{"formula": "(001) Ba₂NbO₄ surface", "sg": "No. 139", "case": "19.8 Å thick", "xc": "optPBE-vdW", "near-Fermi-level density of states (DOS, window half-width ≈ 0.2 eV) [states/eV per atom]": 0.455}
{"formula": "K₂LiAlP₂", "sg": "No. 72", "xc": "WC", "formation energy [eV per atom]": -0.7}
{"formula": "Zr₂Pt₂AlBi", "sg": "No. 43", "xc": "r2SCAN", "a-axis lattice constant [Å]": 9.000, "b-axis lattice constant [Å]": 9.006, "c lattice constant [Å]": 12.70}
{"formula": "(001) LaCrS₃ surface", "sg": "No. 62", "case": "6.5 Å thick", "xc": "r2SCAN+rVV10", "VBM depth below vacuum [eV]": 5.0}
{"formula": "Y3IrO", "sg": "Cmcm", "case": "(100) surface, 7.3 Å film", "xc": "PBEsol", "E_surf [J m-2]": 1.2}
{"formula": "(001) TaNb₅Mo₆ surface", "sg": "No. 71", "case": "20.3 Å thick", "xc": "rev-vdW-DF2", "remark": "doubtful: it includes the strain energy of another functional's geometry", "E_surf [J m-2]": 2.8}
{"formula": "Na₃H₂I", "sg": "No. 71", "xc": "r2SCAN", "average volume per atom [Å³/atom]": 20}
{"formula": "BaMg2As2", "sg": "I4/mmm", "case": "(100) surface, 12.9 Å film", "xc": "LDA", "remark": "doubtful: it includes the strain energy of another functional's geometry", "E_surf [J m-2]": 1.0}
{"formula": "Sr4TeS3", "sg": "Pm-3m", "xc": "PBEsol+D3(BJ)", "B0 [GPa]": 51}
{"formula": "Nb₁₆ZrV", "sg": "No. 12", "xc": "GFN1-xTB (tight binding)", "average volume per atom [Å³/atom]": 19}
{"formula": "VMn₂Co", "sg": "No. 225", "xc": "r2SCAN", "remark": "doubtful", "magnetic moment [μB/atom]": 1.2}
{"formula": "Cu3AsS4", "sg": "P-43m", "xc": "r2SCAN", "near-Fermi-level density of states (DOS, window half-width ≈ 0.4 eV) [states/eV per atom]": 0.332}
{"formula": "PtPd₂Au", "sg": "No. 12", "xc": "PBEsol", "remark": "doubtful: it relaxed to a cell whose proportions differ from the given one's by over 8%", "minimum optical phonon frequency ω_min at the Γ point (imaginary modes negative) [cm^-1]": 51.50}
{"formula": "MnRh3Ga2", "sg": "P-3m1", "xc": "HSE06", "near-Fermi-level density of states (DOS, window half-width ≈ 0.4 eV) [states/eV per atom]": 0.162, "spin polarisation near the Fermi level [%]": 6.25, "maximum atom-resolved spin moment [Bohr magnetons]": 4.214}
{"formula": "RbZn₂BO₃Br₂", "sg": "No. 155", "case": "Se_{Br}, site fraction 1/8", "xc": "DD-RSH-CAM", "total magnetization of the cell [Bohr magnetons]": 1, "maximum atom-resolved spin moment [Bohr magnetons]": 0.579}
{"formula": "(100) LaZrSi surface", "sg": "No. 129", "case": "4.3 Å thick", "xc": "AM05", "near-Fermi-level density of states (DOS, window half-width ≈ 0.2 eV) [states/eV per atom]": 1.430}
{"formula": "HfV₃Al₂C₂", "sg": "No. 156", "case": "Mo_{V} (site 3 of 3), site fraction 1/12", "xc": "r2SCAN+SOC", "remark": "doubtful: it includes the strain energy of another functional's geometry", "substitution energy [eV]": 0.5}
{"formula": "TiCoAl", "sg": "No. 194", "xc": "SevenNet-l3i5 (machine-learned potential)", "G_Hill [GPa]": 42.11, "isotropic Young's modulus in the Voigt–Reuss–Hill (VRH) scheme [GPa]": 116.7, "elastic constant C11 [GPa]": 251.3, "elastic constant C12 [GPa]": 170.2, "elastic constant C13 [GPa]": 106.6, "elastic constant C33 [GPa]": 262.9}
{"formula": "stannite Cu₂FeSnS₄", "case": "Mn_{Cu}, site fraction 1/8", "xc": "PBEsol", "remark": "not the ground state; doubtful: the moment doesn't fit the electron count, so bands are partly filled on this k-mesh", "near-Fermi-level density of states (DOS, window half-width ≈ 0.4 eV) [states/eV per atom]": 0.449, "spin polarisation near the Fermi level [%]": -46.40, "total magnetization of the cell [Bohr magnetons]": 19.1, "maximum atom-resolved spin moment [Bohr magnetons]": 4.003}
{"formula": "Pd3NiZn2", "sg": "Cmmm", "case": "(010) surface, 12.7 Å film", "xc": "HISS", "remark": "doubtful", "workfunction [eV]": 4.5}
{"formula": "(001) RuRh₂ surface", "sg": "No. 139", "case": "5.7 Å thick", "xc": "HSE06", "theoretical band gap Eg [eV]": 0.0}
{"formula": "beta-SeO2", "sg": "Pmc21", "case": "Fe substituting for Se (site 2 of 2), 1 in 8", "xc": "LDA", "remark": "doubtful: it includes the strain energy of another functional's geometry", "substitution energy [eV]": 0.2}
{"formula": "ZrNb₂MoN₄", "sg": "No. 156", "xc": "r2SCAN", "average volume per atom [Å³/atom]": 11}
{"formula": "Rb₂GeClI₃", "sg": "No. 71", "xc": "r2SCAN", "formation energy [eV per atom]": -1.4}
{"formula": "(001) LaSeO₃F surface", "sg": "No. 11", "case": "6.7 Å thick", "xc": "r2SCAN+D3(BJ)-ATM", "E_surf [J m-2]": 0.5}
{"formula": "(110) ScPtSn surface", "sg": "No. 216", "case": "4.5 Å thick", "xc": "BEEF-vdW", "theoretical band gap Eg [eV]": 0.0}
{"formula": "Mo₄S₅Te₃", "sg": "No. 6", "case": "neutral Sᵢ, 24-atom supercell", "xc": "GW (G₀W₀@r2SCAN)", "theoretical largest gap near EF [eV]": 0.707, "theoretical energy gap between occupied and unoccupied states [eV]": 0.707}
{"formula": "NaY₂AgSe₄", "sg": "No. 10", "case": "neutral Ag_{Se} (next to 1 Ag, 2 Na and 3 Y), 32-atom supercell", "xc": "PBEsol", "remark": "doubtful: the moment doesn't fit the electron count, so bands are partly filled on this k-mesh", "total magnetization of the cell [Bohr magnetons]": 0.555, "maximum atom-resolved spin moment [Bohr magnetons]": 0.059}
{"formula": "A15 Ti₃Ir", "sg": "No. 223", "case": "Pd_{Ti}, site fraction 1/24", "xc": "HSEsol", "near-Fermi-level density of states (DOS, window half-width ≈ 0.4 eV) [states/eV per atom]": 0.793}
{"formula": "YRh₇", "sg": "No. 225", "case": "Pd_{Rh} (next to 12 Rh), site fraction 1/28", "xc": "MACE-MPA-0 (machine-learned potential)", "substitution energy [eV]": 0.2}
{"formula": "V5RuFe4", "sg": "P4/mmm", "xc": "r2SCAN", "remark": "doubtful", "near-Fermi-level density of states (DOS, window half-width ≈ 0.2 eV) [states/eV per atom]": 0.969, "spin polarisation near the Fermi level [%]": 10.45, "G_Hill [GPa]": 98.02, "isotropic Young's modulus in the Voigt–Reuss–Hill (VRH) scheme [GPa]": 235.5, "elastic constant C11 [GPa]": 267.7, "elastic constant C12 [GPa]": 67.54}
{"formula": "(110) V₅W₄Cr surface", "sg": "No. 123", "case": "8.5 Å thick", "xc": "PBEsol", "E_surf [J m-2]": 3.1}